Calculated properties

ordered Ba0.8Sr0.2Au in P4/mmm
functional: r2SCAN meta-GGA
worst-axis ρ_0λ: 17.4 ×10⁻¹⁶ Ω m²

Mo12Al3Si in Pmmm
functional: r2SCAN meta-GGA
worst-axis ρ_0λ: 15.5 ×10⁻¹⁶ Ω m²

Ca6AuIn3 in P21/m
functional: r2SCAN meta-GGA
worst-axis ρ_0λ: 107 ×10⁻¹⁶ Ω m²

BaNi3 in P63/mmc
functional: r2SCAN meta-GGA
worst-axis ρ_0λ: 149 ×10⁻¹⁶ Ω m²

La3Zn8Ga3 in C2/m
functional: r2SCAN meta-GGA
worst-axis ρ_0λ: 35.4 ×10⁻¹⁶ Ω m²

Nb8W in I4/mmm
functional: r2SCAN meta-GGA
worst-axis ρ_0λ: 6.11 ×10⁻¹⁶ Ω m²

RbSrRu2O8 in C2/m
functional: r2SCAN meta-GGA
worst-axis ρ_0λ: 175 ×10⁻¹⁶ Ω m²
spin polarisation of the current: 100 %

Ag5As in Cm
functional: r2SCAN meta-GGA
worst-axis ρ_0λ: 21.7 ×10⁻¹⁶ Ω m²

Lu2Co3Ga9 in Cmcm
functional: r2SCAN meta-GGA
worst-axis ρ_0λ: 39.1 ×10⁻¹⁶ Ω m²

In8GaBi2 in C2/m
functional: r2SCAN meta-GGA
worst-axis ρ_0λ: 20.7 ×10⁻¹⁶ Ω m²

Ti5Ga6 in Immm
functional: r2SCAN meta-GGA
worst-axis ρ_0λ: 42.9 ×10⁻¹⁶ Ω m²

Ca2Ag2In in C2/c
functional: r2SCAN meta-GGA
worst-axis ρ_0λ: 26.7 ×10⁻¹⁶ Ω m²

CaHfCu4Al2 in P-6m2
functional: r2SCAN meta-GGA
worst-axis ρ_0λ: 38.0 ×10⁻¹⁶ Ω m²

Co2Pt3 in I4/mmm
functional: r2SCAN meta-GGA
worst-axis ρ_0λ: 15.0 ×10⁻¹⁶ Ω m²
spin polarisation of the current: 42 %

Sc6CrBi2 in P-62m
functional: r2SCAN meta-GGA
worst-axis ρ_0λ: 135 ×10⁻¹⁶ Ω m²
spin polarisation of the current: 9 %

LaIrCu4 in Cmmm
functional: r2SCAN meta-GGA
worst-axis ρ_0λ: 32.3 ×10⁻¹⁶ Ω m²